DFT results

amorphous Al2O3 with 7.2 OH per 100 Å² of surface, reaction O-[C3H9Si]* + Hf(NMe2)4 → O-Hf(NMe2)3* + [C3H9Si]NMe2 (Hf(NMe2)4 = tetrakis(dimethylamido)hafnium) at a full inhibitor layer of (dimethylamino)trimethylsilane (bound by SiMe3(NMe2) + H* → SiC3H9* + C2H7N; 2.7 per nm²), less one molecule per cell,, 1.11 nm² periodic slab model
functional: rev-vdW-DF2//r2SCAN+rVV10
remark: not checked against measurements; one patch of a glass that a learned potential made; the slab has a lower form
E_TS relative to the separated reactants: 0.44 eV
activation energy from the adsorbed state: 1.35 eV
final-state energy with products adsorbed, relative to reactants at infinite separation: -0.49 eV
reaction energy to the fully separated products, referenced to the separated reactants: -0.40 eV

borophosphosilicate glass (BPSG) with 3 B and 2 P atoms per 14 Si atoms (Si28B6P4O75 cell), reaction Si-O + H2 → Si-H + H-O of one molecule with one Si-O bond, representative scissile bond of 1.61 Å, attacked Si center 4-fold coordinated by O, departing O 2-fold by Si with a bond angle of 137°
functional: r2SCAN on r2SCAN+rVV10 geometries
remark: barely checked against measurements; the glass is a bond-switching model; probably about 0.2 eV too low, to judge by coupled cluster on molecules
transition-state energy relative to the gas-phase molecule and pristine glass: 2.80 eV
barrier to reaction from the molecule's energetically most favourable state beside the bond: 2.69 eV

amorphous SiO2 with 4.1 OH per 100 Å² of surface, reaction O-H* + GeH4 → O-GeH3* + H2, 1.45 nm² periodic slab model
functional: rev-vdW-DF2//r2SCAN+rVV10
remark: r2SCAN+rVV10 missed its lab check on barriers; one patch of a glass that a learned potential made; the slab has a lower form
E_TS relative to the separated reactants: 1.29 eV

amorphous HfO2 with 6.7 OH per 100 Å² of surface, reaction O-H* + Hf(MeCp)2Me2 → O-Hf(MeCp)2Me* + CH4 (Hf(MeCp)2Me2 = dimethylbis(methylcyclopentadienyl)hafnium), 1.19 nm² periodic slab model
functional: ωB97M-V//r2SCAN+rVV10
remark: r2SCAN+rVV10 missed its lab check on barriers; a higher saddle may lie on the way; an approximate top, which may be no true saddle; one patch of a glass that a learned potential made
E_TS relative to the separated reactants: -0.43 eV

bare W(110) surface, reaction MoOCl4 → MoOCl3* + Cl* at a full inhibitor layer of butylphosphonic acid (bound by BuPO3H2 → PC4H10O3* + ½ H2; 5.4 per nm²), less one molecule per cell,, 1.48 nm² periodic slab model
functional: r2SCAN+rVV10
remark: not checked against measurements; the inhibitors move aside, over an unknown barrier; the reference layer relaxed to a lower form
E_TS relative to the separated reactants: -2.23 eV

pristine TiN(100), reaction [C6H6N]* + WF6 → F* + [C6H6N]WF5 at a full inhibitor layer of aniline (bound by aniline → C6H6N* + ½ H2; 4.5 per nm²), 1.78 nm² periodic slab model
functional: rev-vdW-DF2//r2SCAN+rVV10
remark: not checked against measurements; from a constrained structure, not a true saddle; other bonds change too; the top may be a constrained point on the way into the layer
E_TS relative to the separated reactants: 1.48 eV

hydroxylated m-ZrO2(-111) slab carrying 4.5 bridging OH per nm², reaction O-H* + MoO2Cl2 → O-MoO2Cl* + HCl at a full inhibitor layer of butylphosphonic acid (bound by BuPO3H2 + OH* → PC4H10O3* + H2O; 4.5 per nm²), less one molecule per cell,, 1.33 nm² periodic slab model
functional: optB88-vdW//r2SCAN+rVV10
remark: not checked against measurements; from a constrained structure, not a true saddle; the reference layer relaxed to a lower form
E_TS relative to the separated reactants: 0.28 eV
activation energy from the adsorbed state: 1.04 eV
increase in TS energy caused by the inhibitor, relative to the uninhibited surface, each at its best site: 2.15 eV

amorphous Al2SiO5, reaction Si-O + H2O → Si-OH + H-O of one molecule with one Si-O bond, at one 1.66 Å bond picked as typical, with the attacked Si bonded to 4 O, and the leaving O to 1 Si and 2 Al at angles of 106° and 116° to the bond
functional: r2SCAN+rVV10
remark: barely checked against measurements; a learned potential made the glass; other bonds change too; probably about 0.2 eV too low, to judge by coupled cluster on molecules; the search is unsure in glasses with a metal; the highest of 2 saddles; the attacked bond doesn't fully break; a higher saddle may lie on the way
transition-state energy relative to the gas-phase molecule and pristine glass: 1.20 eV

bare Pt(111) surface, reaction Hf(NMe2)4 → Hf(NMe2)3* + NMe2* (Hf(NMe2)4 = tetrakis(dimethylamido)hafnium) at a full inhibitor layer of acetylacetone (enol) (bound by Hacac → C5H7O2* + ½ H2; 2.4 per nm²), 1.67 nm² periodic slab model
functional: r2SCAN+rVV10
remark: not checked against measurements; from a constrained structure, not a true saddle; other bonds change too; the inhibitors move aside, over an unknown barrier
E_TS relative to the separated reactants: 0.51 eV
activation energy from the adsorbed state: 1.38 eV
increase in TS energy caused by the inhibitor, relative to the uninhibited surface, each at its best site: 3.89 eV

bare Ru(0001) surface, reaction [C7H5O]* + Hf(NMe2)4 → NMe2* + [C7H5O]Hf(NMe2)3* (Hf(NMe2)4 = tetrakis(dimethylamido)hafnium) at a full inhibitor layer of benzaldehyde (bound by benzaldehyde → C7H5O* + ½ H2; 2.5 per nm²), 1.57 nm² periodic slab model
functional: r2SCAN+rVV10
remark: not checked against measurements; from a constrained structure, not a true saddle
E_TS relative to the separated reactants: 1.34 eV
activation energy from the adsorbed state: 2.28 eV

amorphous Si3N4 with surface densities of 4.3 NH2 and 4.3 NH per nm², reaction Ru(tmm)(CO)3 → Ru(tmm)(CO)2* + CO (Ru(tmm)(CO)3 = tricarbonyl(trimethylenemethane)ruthenium) at a full inhibitor layer of pivalic acid (bound by tBuCOOH + NH2* → C5H9O2* + NH3; 3.4 per nm²), less one molecule per cell,, 1.16 nm² periodic slab model
functional: HSE06-D3(BJ)//r2SCAN+rVV10
remark: not checked against measurements; an unconfirmed saddle; its edge-sharing tetrahedra may be unusually reactive; one patch of a glass that a learned potential made; the slab has a lower form
E_TS relative to the separated reactants: 2.17 eV
activation energy from the adsorbed state: 2.89 eV
increase in TS energy caused by the inhibitor, relative to the uninhibited surface, each at its best site: 1.33 eV

amorphous TiO2 with 4.1 OH per nm², reaction [C6H5N]H* + Ti(NMe2)4 → [C6H5N]Ti(NMe2)3* + HNMe2 (Ti(NMe2)4 = tetrakis(dimethylamido)titanium) at a full inhibitor layer of aniline (bound by aniline + OH* → C6H6N* + H2O; 2.7 per nm²), 1.46 nm² cell
functional: rev-vdW-DF2//r2SCAN+rVV10
remark: not checked against measurements; one patch of a glass that a learned potential made
E_TS relative to the separated reactants: 0.09 eV
activation energy from the adsorbed state: 1.12 eV
final-state energy with products adsorbed, relative to reactants at infinite separation: -1.17 eV
reaction energy to the fully separated products, referenced to the separated reactants: -0.76 eV